Relaxed structures from a DFT study of Nb on W's site beside P on Se's site in free-standing monolayer 2H-WSe2

They can include metastable forms and reference structures, such as a clean host or a free molecule. Learned potentials proposed many of the starting structures, and made any amorphous part.

A slab (NbPSe161W80, net moment 2 μB), relaxed in r2SCAN+rVV10:
243
Lattice="29.6926 0 0 -14.8463 25.7145 0 0 0 19" pbc="T T F"
Se 26.377 1.897 7.849
Se 0.002 1.951 7.784
Se 1.652 4.8 7.844
Se 13.146 24.729 7.837
Se 3.309 1.892 7.866
Se 6.606 1.904 7.876
Se 9.904 1.905 7.88
Se 13.199 1.905 7.886
Se 16.493 1.905 7.885
Se 19.789 1.905 7.88
Se 23.083 1.904 7.872
Se -1.651 4.791 7.852
Se 4.954 4.766 7.861
Se 8.253 4.762 7.877
Se 11.55 4.762 7.884
Se 14.847 4.762 7.886
Se 18.143 4.762 7.884
Se 21.439 4.763 7.874
Se 24.74 4.767 7.865
Se -3.304 7.636 7.861
Se -0.001 7.647 7.852
Se 3.304 7.636 7.864
Se 6.602 7.623 7.872
Se 9.901 7.62 7.879
Se 13.198 7.618 7.885
Se 16.495 7.619 7.885
Se 19.793 7.62 7.881
Se 23.091 7.622 7.874
Se -4.952 10.484 7.872
Se -1.652 10.49 7.869
Se 1.65 10.49 7.866
Se 4.952 10.485 7.87
Se 8.25 10.477 7.877
Se 11.549 10.475 7.881
Se 14.847 10.474 7.884
Se 18.145 10.475 7.883
Se 21.442 10.478 7.879
Se -6.598 13.335 7.879
Se -3.301 13.34 7.875
Se -0.001 13.343 7.872
Se 3.299 13.34 7.873
Se 6.598 13.335 7.875
Se 9.898 13.332 7.878
Se 13.197 13.33 7.88
Se 16.496 13.33 7.882
Se 19.795 13.332 7.881
Se -8.244 16.187 7.88
Se -4.947 16.192 7.88
Se -1.649 16.195 7.879
Se 1.648 16.195 7.877
Se 4.946 16.192 7.876
Se 8.244 16.187 7.875
Se 11.545 16.186 7.875
Se 14.847 16.186 7.878
Se 18.148 16.185 7.877
Se -9.888 19.038 7.877
Se -6.591 19.044 7.879
Se -3.296 19.048 7.882
Se -0.001 19.05 7.882
Se 3.295 19.048 7.879
Se 6.59 19.044 7.875
Se 9.888 19.038 7.874
Se 13.195 19.041 7.869
Se 16.498 19.042 7.875
Se -11.522 21.883 7.861
Se -8.234 21.897 7.879
Se -4.94 21.902 7.881
Se -1.647 21.905 7.884
Se 1.646 21.905 7.882
Se 4.94 21.903 7.879
Se 8.233 21.897 7.871
Se 11.523 21.883 7.86
Se 14.848 21.908 7.877
Se -13.146 24.734 7.852
Se -9.865 24.749 7.862
Se -6.582 24.758 7.876
Se -3.293 24.762 7.885
Se 0 24.763 7.885
Se 3.292 24.762 7.882
Se 6.581 24.758 7.871
Se 9.872 24.754 7.869
W 9.903 0.001 9.547
W 19.789 -0.002 9.544
W 26.374 0.002 9.522
Nb 29.679 0.015 9.515
W -1.644 2.858 9.5
W 1.629 2.885 9.506
W 4.946 2.864 9.528
W 8.253 2.857 9.542
W 11.549 2.857 9.549
W 18.143 2.857 9.549
W 21.442 2.86 9.54
W 24.747 2.856 9.525
W -3.303 5.734 9.522
W 0.006 5.748 9.514
W 3.305 5.727 9.521
W 6.597 5.715 9.535
W 9.898 5.717 9.545
W 19.795 5.715 9.545
W 23.093 5.714 9.535
W -4.948 8.579 9.535
W -1.651 8.581 9.528
W 1.648 8.585 9.527
W 4.951 8.581 9.533
W 8.249 8.572 9.541
W 11.547 8.571 9.548
W 18.145 8.571 9.549
W 21.444 8.573 9.543
W -6.599 11.43 9.542
W -3.301 11.435 9.537
W 0.001 11.438 9.534
W 3.3 11.434 9.535
W 6.599 11.431 9.539
W 9.898 11.429 9.544
W 13.197 11.427 9.547
W 16.497 11.428 9.548
W 19.795 11.428 9.547
W -8.246 14.284 9.545
W -4.949 14.288 9.544
W -1.65 14.289 9.541
W 1.649 14.29 9.54
W 4.948 14.288 9.54
W 8.246 14.284 9.542
W 11.548 14.284 9.543
W 14.846 14.283 9.545
W 18.146 14.284 9.546
W -9.895 17.137 9.544
W -6.595 17.141 9.546
W -3.298 17.143 9.546
W 0 17.145 9.545
W 3.297 17.143 9.543
W 6.596 17.142 9.541
W 9.893 17.136 9.54
W 13.194 17.14 9.539
W 16.5 17.139 9.541
W -11.538 19.992 9.538
W -8.239 19.991 9.544
W -4.946 19.999 9.547
W -1.648 20 9.549
W 1.648 20 9.547
W 4.944 19.998 9.543
W 8.238 19.995 9.539
W 11.542 19.99 9.535
W 14.842 19.996 9.534
W -13.155 22.829 9.529
W 9.885 22.844 9.532
W 13.158 22.838 9.526
W -9.89 22.851 9.537
W -6.587 22.855 9.545
W -3.295 22.856 9.549
W 3.294 22.856 9.547
W 6.59 22.856 9.54
W -11.502 25.7 9.529
W -8.233 25.706 9.538
W 8.227 25.709 9.534
W 13.199 0 9.551
W 16.494 0.001 9.55
W 14.846 2.858 9.552
W 13.197 5.714 9.551
W 16.496 5.715 9.551
W 14.846 8.571 9.55
W 0 22.857 9.55
P 0.006 1.964 10.988
Se 3.281 1.902 11.177
Se 6.593 1.906 11.197
Se 9.897 1.906 11.212
Se 13.197 1.905 11.216
Se 16.496 1.905 11.216
Se 19.797 1.905 11.209
Se 23.098 1.904 11.196
Se 26.409 1.903 11.183
Se -1.641 4.769 11.17
Se 1.643 4.783 11.181
Se 4.942 4.766 11.196
Se 8.244 4.763 11.205
Se 11.545 4.763 11.213
Se 14.847 4.763 11.216
Se 18.148 4.762 11.213
Se 21.449 4.763 11.207
Se 24.753 4.763 11.191
Se -3.296 7.626 11.197
Se 0 7.634 11.193
Se 3.297 7.627 11.191
Se 6.594 7.62 11.201
Se 9.895 7.62 11.21
Se 13.196 7.62 11.215
Se 16.497 7.62 11.215
Se 19.798 7.619 11.211
Se 23.099 7.618 11.201
Se -4.947 10.479 11.204
Se -1.649 10.481 11.197
Se 1.649 10.482 11.198
Se 4.948 10.48 11.202
Se 8.246 10.476 11.206
Se 11.545 10.477 11.211
Se 14.846 10.477 11.214
Se 18.147 10.476 11.213
Se 21.447 10.476 11.209
Se -6.596 13.332 11.209
Se -3.298 13.335 11.207
Se 0.001 13.336 11.205
Se 3.299 13.335 11.204
Se 6.597 13.334 11.206
Se 9.896 13.333 11.208
Se 13.196 13.333 11.211
Se 16.495 13.333 11.211
Se 19.796 13.333 11.211
Se -8.246 16.188 11.21
Se -4.947 16.189 11.211
Se -1.648 16.19 11.21
Se 1.649 16.19 11.209
Se 4.948 16.19 11.207
Se 8.245 16.188 11.207
Se 11.545 16.189 11.206
Se 14.846 16.191 11.205
Se 18.146 16.189 11.21
Se -9.892 19.041 11.207
Se -6.594 19.044 11.213
Se -3.297 19.046 11.213
Se 0.001 19.047 11.213
Se 3.298 19.046 11.21
Se 6.594 19.045 11.208
Se 9.892 19.042 11.201
Se 13.195 19.046 11.202
Se 16.494 19.047 11.201
Se -11.529 21.889 11.21
Se -8.241 21.9 11.204
Se -4.944 21.903 11.214
Se -1.648 21.903 11.216
Se 1.649 21.904 11.214
Se 4.946 21.903 11.208
Se 8.239 21.9 11.203
Se 11.528 21.889 11.202
Se 14.846 21.913 11.183
Se -13.158 24.744 11.191
Se 13.153 24.739 11.199
Se -9.874 24.755 11.207
Se -6.59 24.76 11.211
Se -3.297 24.762 11.214
Se 0.001 24.762 11.216
Se 3.298 24.761 11.213
Se 6.59 24.759 11.209
Se 9.882 24.759 11.191

A slab (NbPSe71W35, charge -1, net moment 1 μB), relaxed in rev-vdW-DF2:
108
Lattice="19.8263 0 0 -9.9132 17.1701 0 0 0 19" pbc="T T F"
Se 0.001 1.944 7.779
Se -1.651 4.801 7.829
Se 1.652 4.802 7.83
Se -3.304 7.643 7.845
Se 3.305 7.643 7.847
Se 0 7.653 7.838
Se -1.651 10.501 7.849
Se 1.651 10.501 7.849
Se -8.216 16.189 7.826
Se 8.217 16.19 7.826
Se 3.307 1.897 7.854
Se 6.611 1.906 7.858
Se 9.913 1.908 7.86
Se 13.216 1.906 7.857
Se 16.52 1.897 7.853
Se 4.954 4.768 7.853
Se 8.26 4.767 7.859
Se 11.565 4.767 7.858
Se 14.872 4.768 7.851
Se 6.608 7.63 7.856
Se 9.913 7.629 7.857
Se 13.218 7.63 7.855
Se -4.952 10.492 7.851
Se 4.952 10.491 7.852
Se 8.26 10.491 7.856
Se 11.566 10.491 7.855
Se -6.596 13.342 7.852
Se 6.596 13.342 7.853
Se -3.298 13.353 7.853
Se 0 13.357 7.853
Se 3.298 13.353 7.853
Se 9.913 13.356 7.855
Se -4.938 16.209 7.851
Se -1.646 16.215 7.855
Se 1.646 16.215 7.855
Se 4.938 16.209 7.851
W 9.913 -0.001 9.539
W -1.625 2.887 9.508
W 1.626 2.887 9.509
W 4.952 2.859 9.531
W 8.26 2.86 9.54
W 11.567 2.86 9.539
W 14.875 2.859 9.53
W -3.304 5.738 9.523
W 0 5.749 9.513
W 3.303 5.738 9.525
W 6.605 5.721 9.536
W 9.913 5.722 9.538
W 13.221 5.721 9.534
W -4.952 8.587 9.532
W -1.651 8.595 9.527
W 1.651 8.595 9.528
W 4.952 8.587 9.534
W 8.26 8.584 9.537
W 11.566 8.584 9.536
W -6.6 11.439 9.534
W -3.301 11.447 9.534
W 3.301 11.447 9.534
W 6.6 11.439 9.535
W 9.913 11.447 9.534
W 0 11.45 9.533
W -8.245 14.295 9.53
W -4.947 14.303 9.535
W -1.649 14.308 9.537
W 1.649 14.308 9.537
W 4.947 14.302 9.535
W 8.245 14.295 9.53
W -6.585 17.157 9.532
W -3.294 17.166 9.537
W 3.295 17.166 9.536
W 6.585 17.157 9.531
Nb 9.914 17.162 9.517
P 0 1.957 11.01
Se 3.276 1.904 11.195
Se 6.602 1.907 11.216
Se 9.914 1.908 11.22
Se 13.225 1.907 11.215
Se 16.55 1.904 11.194
Se -1.643 4.785 11.198
Se 1.642 4.784 11.199
Se 4.945 4.769 11.21
Se 8.258 4.77 11.218
Se 11.569 4.769 11.217
Se 14.882 4.769 11.208
Se -3.299 7.636 11.211
Se 0 7.64 11.207
Se 3.299 7.636 11.212
Se 6.605 7.63 11.215
Se 9.914 7.631 11.217
Se 13.222 7.63 11.213
Se -4.951 10.49 11.216
Se -1.65 10.495 11.214
Se 1.65 10.495 11.215
Se 4.951 10.49 11.217
Se 8.26 10.493 11.215
Se 11.566 10.493 11.214
Se -6.6 13.345 11.215
Se 6.6 13.345 11.215
Se -3.3 13.351 11.217
Se 0 13.353 11.218
Se 3.3 13.352 11.218
Se 9.913 13.36 11.208
Se -8.228 16.2 11.221
Se -4.943 16.21 11.218
Se -1.649 16.214 11.221
Se 1.649 16.214 11.22
Se 4.943 16.21 11.217
Se 8.228 16.2 11.22

A slab (NbPSe161W80, charge -1, net moment 1 μB), relaxed in r2SCAN+rVV10:
243
Lattice="29.6926 0 0 -14.8463 25.7145 0 0 0 19" pbc="T T F"
Se 0.001 1.947 7.785
Se -1.65 4.799 7.839
Se 1.651 4.8 7.84
Se -13.145 24.732 7.839
Se 13.146 24.732 7.839
Se 3.305 1.893 7.864
Se 6.604 1.902 7.873
Se 9.901 1.903 7.882
Se 13.198 1.904 7.885
Se 16.495 1.904 7.885
Se 19.791 1.903 7.879
Se 23.088 1.901 7.872
Se 26.388 1.893 7.863
Se 4.949 4.763 7.866
Se 8.249 4.76 7.876
Se 11.548 4.761 7.883
Se 14.846 4.761 7.885
Se 18.144 4.761 7.883
Se 21.443 4.76 7.876
Se 24.744 4.762 7.864
Se -3.302 7.637 7.859
Se 0 7.648 7.851
Se 3.303 7.637 7.86
Se 6.6 7.621 7.872
Se 9.898 7.618 7.879
Se 13.197 7.617 7.884
Se 16.496 7.617 7.884
Se 19.794 7.618 7.879
Se 23.093 7.621 7.871
Se -4.951 10.485 7.87
Se -1.651 10.493 7.864
Se 1.651 10.493 7.864
Se 4.951 10.485 7.87
Se 8.249 10.477 7.876
Se 11.547 10.475 7.881
Se 14.846 10.474 7.882
Se 18.145 10.475 7.881
Se 21.444 10.477 7.876
Se -6.598 13.336 7.876
Se -3.299 13.342 7.872
Se 0 13.345 7.871
Se 3.299 13.342 7.872
Se 6.598 13.336 7.876
Se 9.897 13.332 7.878
Se 13.196 13.331 7.88
Se 16.496 13.331 7.88
Se 19.796 13.332 7.878
Se -8.244 16.188 7.877
Se -4.946 16.192 7.877
Se -1.649 16.196 7.877
Se 1.649 16.196 7.877
Se 4.946 16.192 7.877
Se 8.244 16.188 7.877
Se 11.545 16.188 7.877
Se 14.846 16.188 7.876
Se 18.148 16.188 7.877
Se -9.887 19.039 7.873
Se -6.59 19.044 7.877
Se -3.295 19.048 7.88
Se 3.295 19.048 7.88
Se 6.59 19.044 7.877
Se 9.887 19.039 7.874
Se 13.194 19.044 7.873
Se 16.498 19.044 7.873
Se 0 19.05 7.88
Se -11.529 21.888 7.868
Se -8.234 21.897 7.874
Se -4.94 21.902 7.879
Se -1.647 21.905 7.883
Se 1.647 21.905 7.883
Se 4.94 21.902 7.88
Se 8.234 21.897 7.874
Se 11.529 21.887 7.868
Se 14.846 21.904 7.868
Se -9.87 24.751 7.866
Se -6.584 24.757 7.876
Se -3.293 24.761 7.883
Se 0 24.762 7.885
Se 3.293 24.761 7.883
Se 6.584 24.757 7.876
Se 9.87 24.75 7.865
W 9.904 -0.002 9.547
W 13.199 -0.001 9.55
W 16.494 -0.001 9.55
W 19.789 -0.002 9.544
W -1.628 2.886 9.5
W 1.628 2.886 9.5
W 4.945 2.854 9.527
W 8.248 2.856 9.541
W 11.547 2.856 9.548
W 18.145 2.856 9.548
W 21.444 2.856 9.541
W 24.748 2.854 9.525
W -3.299 5.733 9.518
W 0 5.745 9.507
W 3.299 5.733 9.52
W 6.595 5.714 9.535
W 9.896 5.714 9.545
W 13.196 5.714 9.549
W 16.496 5.714 9.549
W 19.797 5.714 9.544
W 23.097 5.714 9.533
W -4.948 8.579 9.531
W -1.65 8.588 9.523
W 1.65 8.588 9.524
W 4.948 8.58 9.533
W 8.246 8.572 9.54
W 11.546 8.571 9.546
W 14.846 8.571 9.548
W 18.146 8.571 9.546
W 21.446 8.572 9.54
W -6.598 11.431 9.539
W -3.3 11.437 9.534
W 0 11.439 9.532
W 3.3 11.437 9.534
W 6.598 11.431 9.539
W 9.896 11.428 9.543
W 13.196 11.428 9.546
W 16.496 11.428 9.546
W 19.796 11.428 9.543
W -8.246 14.285 9.542
W -4.948 14.288 9.54
W -1.649 14.291 9.539
W 1.649 14.291 9.539
W 4.948 14.288 9.54
W 8.246 14.285 9.542
W 11.546 14.284 9.543
W 14.846 14.284 9.543
W 18.147 14.284 9.543
W -9.892 17.138 9.541
W -6.594 17.141 9.543
W -3.297 17.144 9.543
W 0 17.145 9.544
W 3.297 17.144 9.543
W 6.594 17.141 9.543
W 9.892 17.138 9.541
W 13.196 17.14 9.54
W 16.497 17.14 9.539
W -11.536 19.989 9.536
W -8.24 19.993 9.54
W -4.943 19.998 9.545
W -1.648 20 9.547
W 1.648 20 9.547
W 4.943 19.998 9.545
W 8.24 19.993 9.541
W 11.536 19.989 9.536
W 14.846 20 9.533
W -13.178 22.84 9.526
W -9.882 22.848 9.535
W 9.883 22.848 9.535
W 13.178 22.84 9.526
W -6.589 22.853 9.542
W -3.295 22.856 9.547
W 0 22.857 9.549
W 3.295 22.856 9.547
W 6.589 22.853 9.542
Nb -14.845 25.711 9.512
W -11.517 25.7 9.526
W -8.233 25.709 9.537
W 8.233 25.708 9.536
W 11.517 25.699 9.526
W 14.846 2.857 9.55
P 0 1.958 10.978
Se 3.272 1.901 11.173
Se 6.59 1.904 11.199
Se 9.894 1.904 11.211
Se 13.196 1.905 11.214
Se 16.497 1.905 11.214
Se 19.799 1.904 11.208
Se 23.103 1.904 11.198
Se 26.421 1.901 11.172
Se -1.64 4.78 11.175
Se 1.639 4.78 11.176
Se 4.935 4.762 11.19
Se 8.24 4.762 11.204
Se 11.543 4.762 11.211
Se 14.846 4.762 11.214
Se 18.149 4.762 11.211
Se 21.453 4.762 11.203
Se 24.757 4.762 11.188
Se -3.294 7.628 11.19
Se 0 7.633 11.185
Se 3.294 7.628 11.192
Se 6.592 7.619 11.2
Se 9.893 7.619 11.208
Se 13.195 7.619 11.212
Se 16.498 7.619 11.212
Se 19.8 7.619 11.208
Se 23.101 7.618 11.199
Se -4.946 10.479 11.2
Se -1.649 10.484 11.196
Se 1.648 10.484 11.196
Se 4.946 10.479 11.2
Se 8.244 10.476 11.205
Se 11.545 10.476 11.209
Se 14.846 10.477 11.211
Se 18.148 10.476 11.209
Se 21.448 10.476 11.205
Se -6.596 13.333 11.206
Se -3.298 13.336 11.203
Se 0 13.337 11.202
Se 3.298 13.336 11.203
Se 6.596 13.333 11.206
Se 9.896 13.333 11.207
Se 13.196 13.334 11.208
Se 16.497 13.334 11.208
Se 19.797 13.333 11.207
Se -8.245 16.188 11.207
Se -4.946 16.19 11.208
Se -1.649 16.191 11.208
Se 1.649 16.191 11.208
Se 4.946 16.19 11.208
Se 8.245 16.188 11.207
Se 11.546 16.191 11.205
Se 14.846 16.192 11.205
Se 18.147 16.191 11.205
Se -9.891 19.042 11.205
Se -6.594 19.044 11.208
Se -3.297 19.046 11.211
Se 0 19.047 11.211
Se 3.297 19.046 11.211
Se 6.594 19.044 11.208
Se 9.891 19.043 11.206
Se 13.196 19.049 11.199
Se 16.497 19.049 11.199
Se -11.535 21.894 11.197
Se -8.24 21.899 11.205
Se -4.945 21.901 11.211
Se -1.648 21.903 11.213
Se 1.648 21.903 11.213
Se 4.945 21.902 11.21
Se 8.24 21.899 11.205
Se 11.536 21.894 11.197
Se 14.846 21.911 11.189
Se -13.158 24.743 11.198
Se 13.158 24.744 11.197
Se -9.88 24.755 11.2
Se -6.592 24.758 11.208
Se -3.297 24.76 11.213
Se 0 24.761 11.215
Se 3.297 24.76 11.213
Se 6.592 24.759 11.207
Se 9.88 24.755 11.199

A slab (NbPSe71W35, charge -2), relaxed in rev-vdW-DF2:
108
Lattice="19.8263 0 0 -9.9132 17.1701 0 0 0 19" pbc="T T F"
Se 0 1.948 7.766
Se -1.651 4.791 7.845
Se 1.651 4.792 7.844
Se -8.223 16.193 7.824
Se 8.224 16.193 7.825
Se 3.301 1.9 7.852
Se 6.609 1.903 7.866
Se 9.913 1.905 7.873
Se 13.218 1.903 7.866
Se 16.525 1.9 7.853
Se 4.954 4.769 7.862
Se 8.26 4.767 7.873
Se 11.566 4.767 7.873
Se 14.872 4.769 7.863
Se -3.302 7.641 7.863
Se 0 7.647 7.857
Se 3.302 7.641 7.863
Se 6.606 7.632 7.873
Se 9.913 7.631 7.875
Se 13.22 7.632 7.873
Se -4.952 10.493 7.87
Se -1.65 10.499 7.869
Se 1.65 10.499 7.869
Se 4.952 10.493 7.87
Se 8.259 10.494 7.873
Se 11.568 10.494 7.873
Se -6.597 13.347 7.864
Se 6.597 13.347 7.864
Se -3.298 13.352 7.869
Se 0 13.354 7.87
Se 3.298 13.353 7.869
Se 9.913 13.357 7.867
Se -4.941 16.209 7.857
Se -1.647 16.212 7.869
Se 1.648 16.212 7.869
Se 4.942 16.209 7.858
Nb 0.001 0.037 9.505
W -1.615 2.864 9.512
W 1.615 2.864 9.512
W 4.95 2.858 9.536
W 14.877 2.858 9.536
W -3.3 5.732 9.536
W 0 5.739 9.528
W 3.3 5.732 9.536
W 6.604 5.721 9.548
W 13.223 5.721 9.548
W -1.649 8.592 9.545
W 1.649 8.592 9.545
W 9.913 11.45 9.548
W -8.247 14.304 9.537
W -4.948 14.307 9.546
W 4.948 14.307 9.546
W 8.247 14.304 9.537
W -6.596 17.156 9.528
W -3.299 17.164 9.546
W 3.299 17.164 9.546
W 6.597 17.156 9.529
W 8.258 2.857 9.55
W 11.568 2.857 9.551
W 9.913 5.721 9.553
W -4.95 8.587 9.55
W 4.95 8.587 9.55
W 8.259 8.585 9.553
W 11.568 8.586 9.553
W -6.6 11.445 9.55
W -3.3 11.447 9.551
W 0 11.449 9.552
W 3.3 11.447 9.552
W 6.6 11.446 9.551
W -1.649 14.306 9.552
W 1.649 14.307 9.552
W 0 17.166 9.552
P 0 1.952 11.114
Se 3.261 1.908 11.195
Se 6.594 1.905 11.224
Se 9.913 1.906 11.23
Se 13.232 1.905 11.224
Se 16.566 1.908 11.196
Se -1.638 4.752 11.205
Se 1.638 4.752 11.205
Se 4.941 4.762 11.218
Se 8.255 4.766 11.229
Se 11.571 4.766 11.229
Se 14.885 4.762 11.218
Se -3.296 7.627 11.226
Se 0 7.628 11.223
Se 3.296 7.627 11.226
Se 6.603 7.628 11.229
Se 9.913 7.631 11.231
Se 13.223 7.629 11.229
Se -4.952 10.492 11.232
Se -1.65 10.493 11.232
Se 1.65 10.492 11.232
Se 4.952 10.492 11.232
Se 8.26 10.498 11.229
Se 11.566 10.498 11.229
Se -6.606 13.359 11.226
Se -3.303 13.355 11.231
Se 0 13.354 11.234
Se 3.303 13.355 11.232
Se 6.606 13.359 11.227
Se 9.913 13.371 11.215
Se -8.252 16.224 11.224
Se -4.958 16.219 11.223
Se -1.653 16.215 11.232
Se 1.653 16.215 11.232
Se 4.959 16.219 11.223
Se 8.253 16.224 11.224

A slab (NbPSe161W80, charge -2), relaxed in r2SCAN+rVV10:
243
Lattice="29.6926 0 0 -14.8463 25.7145 0 0 0 19" pbc="T T F"
Se 0 1.949 7.776
Se -13.156 24.737 7.836
Se 13.157 24.737 7.836
Se 3.296 1.898 7.864
Se 6.599 1.9 7.877
Se 9.898 1.901 7.889
Se 13.197 1.903 7.893
Se 16.496 1.903 7.893
Se 19.795 1.902 7.888
Se 23.094 1.899 7.878
Se 26.396 1.898 7.864
Se -1.648 4.786 7.857
Se 1.648 4.787 7.857
Se 4.946 4.763 7.873
Se 8.246 4.76 7.886
Se 11.546 4.76 7.892
Se 14.846 4.76 7.894
Se 18.147 4.76 7.892
Se 21.447 4.759 7.886
Se 24.747 4.763 7.874
Se -3.297 7.632 7.876
Se 0 7.639 7.87
Se 3.297 7.633 7.876
Se 6.595 7.621 7.886
Se 9.895 7.618 7.891
Se 13.196 7.618 7.894
Se 16.497 7.618 7.894
Se 19.797 7.618 7.891
Se 23.098 7.621 7.886
Se -4.947 10.482 7.888
Se -1.649 10.488 7.884
Se 1.649 10.488 7.884
Se 4.947 10.482 7.888
Se 8.246 10.477 7.892
Se 11.546 10.476 7.894
Se 14.846 10.476 7.895
Se 18.147 10.476 7.894
Se 21.447 10.477 7.892
Se -6.596 13.336 7.893
Se -3.298 13.339 7.891
Se 0 13.341 7.89
Se 3.298 13.339 7.891
Se 6.596 13.336 7.893
Se 9.895 13.334 7.894
Se 13.196 13.334 7.894
Se 16.497 13.334 7.894
Se 19.797 13.334 7.894
Se -8.243 16.19 7.892
Se -4.945 16.192 7.893
Se -1.648 16.194 7.893
Se 1.648 16.194 7.893
Se 4.945 16.192 7.893
Se 8.243 16.19 7.892
Se 11.544 16.191 7.892
Se 14.846 16.192 7.891
Se 18.148 16.191 7.892
Se -9.889 19.044 7.887
Se -6.592 19.045 7.891
Se -3.295 19.047 7.893
Se 0 19.048 7.894
Se 3.295 19.047 7.893
Se 6.592 19.045 7.891
Se 9.889 19.044 7.887
Se 13.193 19.048 7.886
Se 16.499 19.048 7.885
Se -11.533 21.895 7.875
Se -8.237 21.899 7.883
Se -4.942 21.901 7.89
Se -1.647 21.903 7.893
Se 1.647 21.903 7.893
Se 4.942 21.901 7.89
Se 8.237 21.899 7.884
Se 11.533 21.895 7.876
Se 14.846 21.906 7.877
Se -9.88 24.754 7.869
Se -6.589 24.756 7.884
Se -3.295 24.759 7.891
Se 0 24.76 7.893
Se 3.295 24.759 7.891
Se 6.589 24.756 7.884
Se 9.88 24.754 7.87
Nb 0.001 0.039 9.502
W -1.612 2.86 9.508
W 1.612 2.861 9.508
W 4.943 2.855 9.531
W 8.244 2.853 9.548
W 21.449 2.853 9.548
W 24.75 2.854 9.532
W -3.296 5.726 9.532
W 0 5.733 9.524
W 3.296 5.726 9.531
W 6.592 5.713 9.544
W 23.1 5.713 9.544
W -4.944 8.576 9.548
W -1.647 8.582 9.543
W 1.647 8.582 9.543
W 4.944 8.576 9.548
W -11.537 19.997 9.547
W 11.537 19.997 9.548
W 14.846 20.003 9.544
W -13.182 22.849 9.531
W 13.182 22.85 9.532
W -9.886 22.853 9.542
W 9.887 22.853 9.542
W -11.533 25.701 9.524
W -8.24 25.708 9.542
W 8.24 25.708 9.542
W 11.533 25.701 9.524
W 11.546 2.854 9.555
W 14.846 2.855 9.557
W 18.147 2.854 9.555
W 9.894 5.712 9.553
W 13.196 5.712 9.557
W 16.497 5.712 9.557
W 19.799 5.712 9.553
W 8.244 8.571 9.553
W 11.545 8.57 9.557
W 14.846 8.57 9.558
W 18.148 8.57 9.557
W 21.449 8.571 9.553
W -6.595 11.431 9.555
W -3.297 11.435 9.553
W 0 11.437 9.552
W 3.297 11.435 9.553
W 6.595 11.431 9.555
W 9.895 11.429 9.557
W 13.196 11.429 9.558
W 16.497 11.429 9.558
W 19.798 11.429 9.557
W -8.245 14.286 9.558
W -4.946 14.288 9.557
W -1.649 14.29 9.557
W 1.649 14.29 9.557
W 4.946 14.288 9.557
W 8.245 14.286 9.558
W 11.545 14.287 9.557
W 14.846 14.287 9.557
W 18.148 14.287 9.557
W -9.892 17.142 9.555
W -6.594 17.142 9.557
W -3.297 17.144 9.558
W 0 17.145 9.559
W 3.297 17.144 9.558
W 6.594 17.142 9.557
W 9.892 17.142 9.555
W 13.195 17.145 9.553
W 16.498 17.145 9.553
W -8.24 19.997 9.552
W -4.944 19.998 9.557
W -1.648 19.999 9.559
W 1.648 19.999 9.559
W 4.944 19.998 9.557
W 8.24 19.997 9.553
W -6.591 22.853 9.551
W -3.296 22.855 9.557
W 0 22.855 9.558
W 3.296 22.855 9.557
W 6.591 22.853 9.551
W -4.945 25.71 9.553
W -1.649 25.712 9.557
W 1.649 25.712 9.557
W 4.945 25.711 9.552
P 0 1.952 11.095
Se 3.257 1.905 11.175
Se 6.581 1.902 11.204
Se 9.89 1.902 11.215
Se 13.195 1.903 11.221
Se 16.498 1.903 11.221
Se 19.802 1.903 11.216
Se 23.111 1.901 11.205
Se 26.436 1.905 11.176
Se -1.636 4.748 11.185
Se 1.637 4.748 11.185
Se 4.932 4.754 11.198
Se 8.237 4.758 11.212
Se 11.542 4.759 11.219
Se 14.846 4.76 11.221
Se 18.151 4.759 11.219
Se 21.455 4.758 11.212
Se 24.761 4.755 11.198
Se -3.291 7.616 11.207
Se 0 7.618 11.204
Se 3.291 7.616 11.207
Se 6.589 7.614 11.212
Se 9.891 7.616 11.218
Se 13.195 7.617 11.221
Se 16.498 7.617 11.221
Se 19.801 7.616 11.218
Se 23.103 7.614 11.212
Se -4.944 10.475 11.217
Se -1.648 10.478 11.215
Se 1.647 10.478 11.215
Se 4.944 10.475 11.217
Se 8.243 10.474 11.219
Se 11.544 10.475 11.221
Se 14.846 10.476 11.222
Se 18.148 10.475 11.221
Se 21.449 10.474 11.219
Se -6.595 13.333 11.221
Se -3.297 13.335 11.221
Se 0 13.336 11.221
Se 3.297 13.335 11.221
Se 6.595 13.333 11.221
Se 9.895 13.334 11.221
Se 13.196 13.336 11.221
Se 16.497 13.336 11.221
Se 19.797 13.334 11.221
Se -8.245 16.192 11.221
Se -4.947 16.191 11.223
Se -1.649 16.192 11.223
Se 1.649 16.192 11.223
Se 4.947 16.191 11.223
Se 8.245 16.192 11.221
Se 11.546 16.195 11.219
Se 14.846 16.196 11.218
Se 18.147 16.195 11.219
Se -9.894 19.05 11.217
Se -6.595 19.048 11.221
Se -3.297 19.048 11.223
Se 0 19.048 11.224
Se 3.297 19.048 11.223
Se 6.595 19.048 11.221
Se 9.894 19.05 11.217
Se 13.196 19.056 11.211
Se 16.496 19.056 11.211
Se -11.543 21.909 11.206
Se -8.246 21.906 11.214
Se -4.947 21.904 11.22
Se -1.649 21.904 11.223
Se 1.649 21.904 11.223
Se 4.947 21.904 11.22
Se 8.246 21.906 11.214
Se 11.543 21.909 11.207
Se 14.846 21.921 11.194
Se -13.184 24.766 11.204
Se -9.898 24.764 11.202
Se -6.599 24.76 11.214
Se -3.3 24.761 11.22
Se 0 24.761 11.222
Se 3.3 24.761 11.22
Se 6.599 24.76 11.214
Se 9.898 24.764 11.203
Se 13.185 24.766 11.204
